Computed values

## Si3Ge (P-4m2) doped with bismuth to 3.8×10²⁰ cm⁻³ (3.12% of the germanium sites), ordered-alloy model without spin-orbit coupling, periodic arrangement of neutral dopant atoms, undoped bulk r2SCAN cell dimensions
TASK on r2SCAN geometries results
remark: not checked against measurements; the sampled k-points may miss some valleys
Fermi level referenced to the CBM in the charged, jellium-compensated undoped cell with as many conduction electrons: 0.350 eV

## vacancy-compensated, anion-doped Pca2₁ Hf0.5Zr0.5O2 with N on 3.12% of anion sites and 1.56% of O sites empty, (111) film, biaxial strain ε = -2%, one quasi-random cation arrangement in a Hf16Zr16O61N2 cell
r²SCAN results
remark: not checked against measurements
one third of the trace of the static dielectric tensor at fixed strain: 22.5
out-of-plane static relative permittivity of the film, strain-clamped: 23.8
mean optical dielectric constant: 4.96
clamped static relative permittivity along a (long axis): 19.7
constant-strain static dielectric constant, b-axis component: 23.5
static dielectric tensor component ε_33 at fixed strain, with 3 along the polar axis c: 24.4

## Y adatom on free-standing 1H-MoSe2 monolayer with a MoSe_3 vacancy cut from the upper face, one Mo removed with three of its Se neighbours
HSE06+rVV10 on r2SCAN+rVV10 geometries results
remark: the same calculation in r2SCAN+rVV10 missed its lab check
E_b at the lowest-energy site, relative to the free atom (positive = bound): 6.96 eV
E_TS (through-sheet penetration, free atom = 0): -6.46 eV
relative energy of the deepest site (zero: adatom on pristine sheet): -4.88 eV
energy relative to an adatom on the pristine sheet at the transition state for passing through: -4.38 eV

## O-vacancy–2F complex near the interface of an orthorhombic Hf0.5Zr0.5O2(100) layer on amorphous SiO2, within orthorhombic-phase Hf0.5Zr0.5O2 at a distance of 0.3 Å from interface 1
HSE06 results
remark: one site in one model; the defect moves or rebonds away from this site; not checked against measurements
binding energy (positive if bound) relative to 2 separate atoms of interstitial F 5.9 Å into the amorphous SiO2 (Fermi level at the VBM of orthorhombic Hf0.5Zr0.5O2): 6.48 eV

## a-Ga-Zn-O (cation ratio Ga:Zn = 2:1), H atom (neighbours Ga at 1.56 Å (which has 3 O), Ga at 2.04 Å (4 O); nearest O at 2.35 and 2.44 Å) at interstitial H (charge -1; as H on metal; nearest metals Ga at 1.6 Å, Ga at 2.0 Å, Ga at 2.5 Å, Ga at 3.1 Å and Zn at 3.4 Å)
HSE06 on r2SCAN geometries results
remark: such values missed their lab check, which had only other elements; a learned potential made the glass; usually not the lowest form at this charge
²H quadrupolar coupling constant (C_Q): 0.089 MHz
quadrupole asymmetry parameter η: 0.09

## BH3* → BH2* + H* on Ru(0001) precovered with 23.6 B/nm², periodic surface cell of 1.02 square nanometres
RPBE//rev-vdW-DF2 results
remark: the layer has a lower arrangement that the search missed; the saddle has no imaginary mode on a rigid slab; counts from the reactant's rearranged layer; the top may be too high, as its layer is in a higher form than the reactant's; the search may have missed a lower arrangement of the layer
E_TS − E(gas-phase reactant): -1.26 eV
transition-state energy relative to that on the clean surface, both referenced to the gas phase: 0.78 eV

## vapor-phase reaction CpRu(CO)2Et + SiH(CH3)3 ⟶ CpRu(CO)2H + Si(CH2CH3)(CH3)3
ωB97X-D3(BJ) results
reacting Ru-C bond length in reactant 1: 2.13 angstrom
MBO of the reacting Ru–C bond in reactant 1: 0.91
q(Ru) (Hirshfeld, reactant 1): 0.33 e
internuclear distance of the reacting Si–H bond in the second reactant: 1.49 angstrom
Mayer bond order in reactant 2 of the Si–H bond involved in the reaction: 0.94
net atomic charge of Si in the second reactant from Hirshfeld analysis: 0.36 e

## α-AlF3(11-20), reaction Al* + 3 F* + HBr(g) → Al vacancy + AlF2Br(g) + HF(g) at a top Al atom (originally bonded to 5 F), in-plane supercell area: 1.39 nm2
RPBE//r2SCAN+rVV10 results
remark: r2SCAN+rVV10 missed its lab check on which materials etch
overall reaction energy, normalized per atom removed: 2.42 eV

## CH3 adsorbed on Si-terminated tetragonal WSi2(112) precovered with 6.4 Br per nm², 1.24 nm² cell
optB88-vdW//rev-vdW-DF2 results
remark: the same calculation in rev-vdW-DF2 missed its lab check on clean surfaces; the surface itself rearranges; the layer rearranges into a higher form than its reference, and a lower one may exist; the layer has a lower arrangement that the search missed
energy of adsorption (negative = exothermic): -2.03 eV
change in adsorbate binding energy from the clean surface (positive = weakened, negative = strengthened): 0.85 eV

## gas-phase ligand exchange Ni(CH2CHCH2)Cp + SiH2I2 → NiCpI + SiH2ICH2CHCH2
transition-state theory with Eckart tunneling on ωB97M-V//ωB97X-D3(BJ) results
remark: not checked against measurements; needs a change of spin, so may be far slower; another path, which needs no crossing of spins, may set the rate
log10 k_HPL (triplet pathway, T = 100 °C, k in cm³/molecule/s): -25.9
log10 k_HPL (triplet pathway, T = 200 °C, k in cm³/molecule/s): -23.5
log10 k_HPL (triplet pathway, T = 300 °C, k in cm³/molecule/s): -21.9
log10 k_HPL (triplet pathway, T = 400 °C, k in cm³/molecule/s): -20.8

## Al7BN8 in Cm, Re on B's site, an ordered alloy
r²SCAN results
remark: the spin is unsure
on-site magnetic moment of Re in the +3 charge state, integrated over the PAW sphere: 0.73 μ_B
on-site magnetic moment of Re in the +2 charge state, integrated over the PAW sphere: 1.50 μ_B
on-site magnetic moment of Re in the +1 charge state, integrated over the PAW sphere: 0.80 μ_B
on-site magnetic moment of Re in the -2 charge state, integrated over the PAW sphere: 1.32 μ_B

## Ni2Si in Pnma, vacancy-mediated migration of tin, Ni-substitutional, in a pair with V_Ni, axes chosen so that c > a > b
r²SCAN results
remark: not checked against measurements; an upper bound; activation energies built on it missed their lab check
energy barrier for migration parallel to [010]: 1.37 eV
upper bound on the migration barrier within the (001) plane: 1.45 eV
upper-bound activation energy for migration in three dimensions: 1.51 eV
highest saddle-point energy for solute jumps, relative to the most stable solute–vacancy pair: 1.08 eV

## 4H-SiC in P63mc, Ga on Si's site next to interstitial F, 4H polytype, charge -1, spin 1/2, on the hexagonal site of Si, about C1 symmetry, nucleus: Si with 1 F at 1.79 Å and 4 C at 1.89 to 1.94 Å, 1.89 Å from the atom with the most spin
HSE06 results
remark: this charge is never the stable one; the isotropic part lacks core polarization
eigenvalue of A(²⁹Si) closest to zero: 21.6 MHz
intermediate-magnitude principal value of the ²⁹Si hyperfine tensor: 22.3 MHz
largest-magnitude principal component of A(²⁹Si): 24.4 MHz

## isolated slab with 5 metal-atom layers built from bulk P21/c HfO2 in the (-111) orientation, 1 HF(ads) per side per cell, cell area 44 Å²
r2SCAN on r2SCAN+rVV10 geometries results
remark: not checked against measurements; sensitive to the arrangement of H
absolute vacuum-level difference between the two surfaces: 0.00 eV

## H-capped Si(111) with H bonded 1:1 to the top-layer Si atoms, C atom (in C5H3F6O2; bonded to 3 F and C; one of 2 alike) of reacted hexafluoroacetylacetone (enol) (turned into C5H3F6O2 (with H from the slab, on Si)), adsorbate coverage of 0.87 per nm²
r2SCAN ΔSCF on r2SCAN+rVV10 geometries results
remark: not checked against measurements; other products may be lower; less sure, as electrons probably drifted into a level that the hole pulls down
core-level shift of C 1s with respect to the C bonded to 3 F and C in gaseous hexafluoroacetylacetone, averaged over 2 such atoms: -1.88 eV
final-state (screening) part of the C 1s shift (relative to C bonded to 3 F and C in gaseous Hhfac, a mean over 2 such atoms): -1.04 eV

## As dangling bond backed by one each of As, Ga and In, with a SH group added, near the interface of Al2O3 on As-terminated In0.5Ga0.5As(001), 0.9 Å deep in In0.5Ga0.5As, interface 1, top As-terminated In0.5Ga0.5As(001)/Al2O3 interface
HSE06 results
remark: one site in one model; the site was built around H, so may be tight; a lower structure may be missing; the passivant doesn't stay bonded at the defect; the defect moves or rebonds away from this site; not checked against measurements
SH-radical binding energy (bound if >0), q = -1 before and after binding: 1.49 eV